Simulation summary

Al1 Ga2 In1 O6 (R-3), (0001) biaxial strain, ε = +0.75%
functional: DFT (PBEsol)
remark: without LO-TO splitting
top optical phonon: 663 cm⁻¹